Computed values

TASK gives near-interface O vacancy in SiO2/Si(110) (2-coordinated site (all Si) in amorphous SiO2, 3.4 Å away from interface 2) (remark: one site in one model; the carrier is trapped on other atoms nearby; its rebonding leaves an atom further out short of a bond; the same calculation in HSE06 missed its lab check) a disproportionation energy U_eff for 2 D^q → D^(q+1) + D^(q−1), q = +1 of -1.54 eV.